DFT results

We ran r²SCAN on the (0001) surface of C14 Mn2Nb (terminated by half a plane of Mn over Nb) and found that its site-projected magnetic moment of the outermost Mn atoms is 4.06 μB. When the (130) surface of Co5LaP3 in Cmcm (terminated by P (out of Co2P) over half a plane of La, 2 Co, 2 Co (out of Co2P) and 2 P) is calculated with r²SCAN, the site-projected magnetic moment of the outermost Co atoms is 1.13 μB. When the (010) surface of columbite-type NiO6V2 in Pbcn (terminated by 2 O over 4 O) is calculated with r²SCAN+U, the site-projected magnetic moment of the outermost Ni atoms is 1.63 μB. We ran r²SCAN on the (101) surface of CoIr4 in I4/m (ending in half a plane of Co over Ir) and found that its site-projected magnetic moment of the outermost Co atoms is 2.17 μB. When the (001) surface of HoFeO3 in Pnma (ending in 2 O over O) is calculated with r²SCAN+U (remark: 4f moments left out), the site-projected magnetic moment of the outermost Fe atoms is 3.79 μB. When the (111) surface of Ca5CuO6 in C2/m (terminated by Ca2O2 over CaCuO2) is calculated with r²SCAN, the site-projected magnetic moment of the outermost Cu atoms is 0.61 μB. When the (100) surface of FeC6H2O4N2·2H2O in P-1 (ending in H (out of H2O) over HO (out of H2O) and O) is calculated with r²SCAN+rVV10, the site-projected magnetic moment of the outermost Fe atoms is 3.61 μB. We ran r²SCAN+U on the (1-12) surface of Na4FeO4 in P-1 (ending in O (out of Na4O4) over Na (out of Na2FeO2), NaFeO2 (out of Na2FeO2), Na4O3 (out of Na4O4) and Na2FeO2) and found that its site-projected magnetic moment of the outermost Fe atoms is 3.03 μB. When the (110) surface of Co5Ni4 in I4/mmm (terminated by CoNi2 over 3 Co) is calculated with r²SCAN, the site-projected magnetic moment of the outermost Ni atoms is 0.84 μB and the site-projected magnetic moment of the outermost Co atoms is 2.09 μB. We ran r²SCAN+U on the (110) surface of Ni5O8 in C2/m (terminated by O over O and Ni) and found that its site-projected magnetic moment of the outermost Ni atoms is 1.68 μB. When the (101) surface of As2Fe2Sr in I4/mmm (terminated by half a plane of Sr over Fe) is calculated with r²SCAN, the site-projected magnetic moment of the outermost Fe atoms is 2.78 μB. When the (103) surface of ThCr2Si2-type LaCo2P2 in I4/mmm (ending in Co over P) is calculated with r²SCAN, the site-projected magnetic moment of the outermost Co atoms is 1.16 μB. When the (100) surface of Gd2Ir3Al9 in Cmcm (ending in GdIrAl2 over Al) is calculated with r²SCAN, the site-projected magnetic moment of the outermost Gd atoms is 7.15 μB. When the (210) surface of CoPV in Pnma (terminated by P over V) is calculated with r²SCAN, the site-projected magnetic moment of the outermost V atoms is 1.48 μB. We ran r²SCAN+U on the (010) surface of Ba2NdMoO6 in P-1 (ending in half a plane of Nd over BaO2) (remark: The ionisation energy lies outside the usual range, so it may be wrong; 4f moments left out) and found that its site-projected magnetic moment of the outermost Mo atoms is 0.47 μB. We ran r²SCAN on the (110) surface of Al8ErFe4 in I4/mmm (terminated by half a plane of Fe over 2 Al) (remark: 4f moments left out) and found that its site-projected magnetic moment of the outermost Fe atoms is 2.75 μB. We ran r²SCAN+U on the (010) surface of MnPO4·H2O in C2/c (terminated by 2 O over 2 H and P) and found that its site-projected magnetic moment of the outermost Mn atoms is 3.29 μB. When the (100) surface of CrH2 in I4/mmm (terminated by CrH2 over CrH2) is calculated with r²SCAN, the site-projected magnetic moment of the outermost Cr atoms is 2.78 μB. When the (010) surface of C4H6MnO6 in P212121 (terminated by H over HO, O, H (out of C2H), half a plane of H, 2 C (out of C2H) and O) is calculated with r²SCAN+U+rVV10, the site-projected magnetic moment of the outermost Mn atoms is 4.21 μB. We ran r²SCAN+rVV10 on the (11-1) surface of C30H26Cu3N4O10 in P-1 (terminated by H (out of C2H2) over COH3 (out of C2O3H4), H, CO2H (out of C2O3H4), 2 C, O, CuH, H, C2H (out of C2H2) and C3NH) and found that its site-projected magnetic moment of the outermost Cu atoms is 0.63 μB. We ran r²SCAN+U on the (010) surface of Ba4Mn3O10 in Cmce (terminated by BaO over Mn) and found that its site-projected magnetic moment of the outermost Mn atoms is 2.46 μB. We ran r²SCAN on the (110) surface of Gd2InNi2 in Cmmm (terminated by Gd over Ni) and found that its site-projected magnetic moment of the outermost Gd atoms is 7.04 μB. We ran r²SCAN on the (110) surface of HfCr2 in Fd-3m (ending in half a plane of Cr over HfCr) and found that its site-projected magnetic moment of the outermost Cr atoms is 3.53 μB. We ran r²SCAN on the (10-11) surface of μ-Fe7W6 (terminated by half a plane of Fe over 2 Fe) and found that its site-projected magnetic moment of the outermost Fe atoms is 3.05 μB.